TiNiCu [I4mm, #107] by GGA-PBE => a 3.135 Å, lattice parameter c 7.932 Å
SiGe<sub>2</sub>N<sub>4</sub> [P2<sub>1</sub>/m, #11] by GGA-PBEsol => a 7.913 Å, lattice parameter b 3.035 Å, lattice parameter c 7.944 Å
ordered NbAs<sub>0.75</sub>P<sub>0.25</sub> [C2, #5], molybdenum substitutional on niobium (Mo<sub>Nb</sub>) (site 1 of 3), site fraction 1/16 by r²SCAN => a 4.841 Å, lattice parameter b 11.64 Å, lattice parameter c 4.841 Å, mean distance between the dopant and its 6 nearest neighbours 2.580 Å, relative variation of the volume per atom -0.577 %
AlBSb<sub>2</sub> [R3m, #160], gallium substitutional on aluminum (Ga<sub>Al</sub>), site fraction 1/7 by GGA-PBEsol => a 4.000 Å, lattice parameter c 20.25 Å, mean distance between the dopant and its 4 nearest neighbours 2.574 Å, relative variation of the volume per atom -0.256 %
CoNi2Al3 [P-3m1] by GGA-PBEsol => a 4.040 Å, lattice parameter c 4.949 Å, ρ 6.108 g/cm^3, mean NN distance 2.456 Å, smallest interatomic separation 2.447 Å
ordered Mg<sub>0.5</sub>Zn<sub>0.5</sub>Se [P-4m2, #115] by GGA-PBE => a 4.141 Å, lattice parameter c 5.887 Å
cubic CdSe [F-43m, #216] by LDA => a 5.998 Å [lab value: a = 6.05 Å (cubic, 300 K)]
Mg<sub>2</sub>ZnO<sub>3</sub> [Immm, #71] by GGA-PBE => a 3.029 Å, lattice parameter b 4.275 Å, lattice parameter c 9.073 Å